First-principles data

TlTa8W6Si14N35 in P-6 by DFT (r2SCAN) → fraction of the Wulff shape covered by the predominant {hkl} family 95 %, equilibrium morphology flatness 32.68, elongation of the Wulff shape 1, sphericity Ψ of the equilibrium particle shape 0.22
rhodium dioxide in Pa-3 by DFT (r2SCAN) → K0 286 GPa